Computed values

Crystal; Case; Theory; Remark; Solute-induced increase in specific grain boundary resistance [fΩ m²]; RA [fΩ m²]; Average reflection probability R [%]; Areal Landauer conductance [×10¹⁵ S/m²]
S at the Σ3 (110) twist grain boundary in bcc Mo; substituting for Mo, 2.37 solute atoms per nm²; r2SCAN + Landauer transport; "this method missed its lab check on pure metals' clean boundaries; the solute changed the boundary's structure; may not be converged"; 0.149; 0.909; 51.3; 0.5637